First-principles data

Hg2MnF4 [Pbam, No. 55] by r2SCAN => computed band gap on the k-point mesh, which may exceed the true gap (0 if below 0.1 eV) 1.00 eV